Calculated properties

1. ordered Hf0.5Zr0.5SnS4 (space group P2/m, no. 10), strained +2.25% in shear between [100] and [010]: r²SCAN+D3(BJ) energy difference ΔE with respect to the unstrained lattice 1.544 meV atom⁻¹, shear stress σ_s 0.958 GPa
2. In3Ga4P3Sb4 (space group R3m, no. 160), +1.5% strain applied along the [0001] axis: PBEsol energy difference ΔE with respect to the unstrained lattice 1.822 meV atom⁻¹, tension-positive uniaxial stress 1.435 GPa
3. WMo2S2Te4 (space group P3m1, no. 156), +2% axial strain along [11-20] at fixed cross-section: vdW-DF2 energy difference ΔE with respect to the unstrained lattice 3.404 meV atom⁻¹, tension-positive uniaxial stress 2.144 GPa
4. ordered SnS0.2Te0.8 (space group R3m, no. 160), (11-20) biaxial strain, ε = +1%: PBEsol energy difference ΔE with respect to the unstrained lattice 1.169 meV atom⁻¹, average in-plane normal stress (+ tensile, − compressive) 0.656 GPa
5. stannite Cu2CdSnSe4 (space group I-42m), +4.5% shear strain between [100] and [001]: AM05 energy difference ΔE with respect to the unstrained lattice 4.468 meV atom⁻¹, shear stress σ_s 1.285 GPa
6. kesterite CZTS, (110) biaxial strain, ε = +2.4%: PBEsol energy difference ΔE with respect to the unstrained lattice 9.132 meV atom⁻¹, average in-plane normal stress (+ tensile, − compressive) 3.179 GPa
7. Mg3SnSe2Te2 (space group R3m, no. 160), (11-20) biaxial strain, ε = +1.2%: PET-MAD-S 1.6 (machine-learned potential) energy difference ΔE with respect to the unstrained lattice 2.111 meV atom⁻¹, average in-plane normal stress (+ tensile, − compressive) 1.127 GPa
8. Nb7Ni (space group R-3m), +0.5% uniaxial strain along [11-20]: GFN1-xTB (tight binding) energy difference ΔE with respect to the unstrained lattice 0.170 meV atom⁻¹, tension-positive uniaxial stress 0.389 GPa
9. InAl4N2P3 (space group R3m, no. 160), (0001) biaxial strain, ε = +2%: PBEsol energy difference ΔE with respect to the unstrained lattice 8.374 meV atom⁻¹, average in-plane normal stress (+ tensile, − compressive) 3.850 GPa
10. Co5In2Ni (space group R3m, no. 160), (10-10) biaxial strain, ε = -2%: PET-OMat-S (machine-learned potential) energy difference ΔE with respect to the unstrained lattice 5.621 meV atom⁻¹, average in-plane normal stress (+ tensile, − compressive) -3.136 GPa
11. TiRh4Zn2Ge (space group P4/mmm, no. 123), (001) biaxial strain, ε = +2%: PBEsol (remark: doubtful) energy difference ΔE with respect to the unstrained lattice 7.015 meV atom⁻¹
12. Zr3Au2In (space group P4/mmm), +2% uniaxial strain along [001]: LDA (remark: doubtful) energy difference ΔE with respect to the unstrained lattice 1.195 meV atom⁻¹
13. CaS2C2O6F6 (space group R-3, no. 148), (0001) biaxial strain, ε = +1.2%: PET-OMat-S+D3(BJ) (machine-learned potential) energy difference ΔE with respect to the unstrained lattice 0.163 meV atom⁻¹, average in-plane normal stress (+ tensile, − compressive) 0.116 GPa
14. Ga6PAs5 (space group Cm, no. 8), under biaxial strain of -3% in the (010) plane, other dimensions fixed: GFN1-xTB (tight binding) energy difference ΔE with respect to the unstrained lattice 18.88 meV atom⁻¹, average in-plane normal stress (+ tensile, − compressive) -4.678 GPa
15. PtIn2GeO6 (space group R3, no. 146), +1.2% strain applied along the [0001] axis: r²SCAN+D3(BJ) energy difference ΔE with respect to the unstrained lattice 0.636 meV atom⁻¹, tension-positive uniaxial stress 1.432 GPa
16. CrNi3 (space group Pmmm), +0.5% biaxial strain in the (001) plane: PET-OMat-S (machine-learned potential) energy difference ΔE with respect to the unstrained lattice 0.708 meV atom⁻¹, average in-plane normal stress (+ tensile, − compressive) 2.081 GPa
17. B-tantala, under biaxial strain of +1.5% in the (001) plane, other dimensions fixed: PBEsol energy difference ΔE with respect to the unstrained lattice 4.891 meV atom⁻¹, average in-plane normal stress (+ tensile, − compressive) 5.029 GPa
18. Ba2CuInO3S (space group P4/nmm), +4.5% shear strain between [110] and [001]: vdW-DF (remark: doubtful: the cells may differ in a second way, such as a distortion that only some of them made, so their differences needn't come from the stated change) energy difference ΔE with respect to the unstrained lattice 4.913 meV atom⁻¹
19. ZrTi2VC4 (space group C2/m), -3.6% biaxial strain in the (001) plane: LDA energy difference ΔE with respect to the unstrained lattice 54.20 meV atom⁻¹, average in-plane normal stress (+ tensile, − compressive) -24.99 GPa
20. MoW3Te8 (space group Imm2), -2% biaxial strain in the (010) plane: rev-vdW-DF2 energy difference ΔE with respect to the unstrained lattice 10.28 meV atom⁻¹, average in-plane normal stress (+ tensile, − compressive) -3.294 GPa
21. La5As4Bi (space group I4/mmm), -1% uniaxial strain along [110]: SevenNet-0 (machine-learned potential) energy difference ΔE with respect to the unstrained lattice 1.138 meV atom⁻¹, tension-positive uniaxial stress -1.190 GPa
22. ordered GaTe0.5Se0.5 (space group P6_3mc, no. 186), (0001) biaxial strain, ε = -1.6%: PET-OMat-S+D3(BJ) (machine-learned potential) energy difference ΔE with respect to the unstrained lattice 4.264 meV atom⁻¹, average in-plane normal stress (+ tensile, − compressive) -1.621 GPa
23. Co2Cu5Ni5 (space group C2/m), -0.75% biaxial strain in the (001) plane: PET-OMat-S (machine-learned potential) energy difference ΔE with respect to the unstrained lattice 0.809 meV atom⁻¹, average in-plane normal stress (+ tensile, − compressive) -1.573 GPa
24. ordered Mg0.5Zn0.5S0.875Se0.125 (space group P3m1, no. 156), (10-10) biaxial strain, ε = +1.5%: r²SCAN energy difference ΔE with respect to the unstrained lattice 3.194 meV atom⁻¹, average in-plane normal stress (+ tensile, − compressive) 1.665 GPa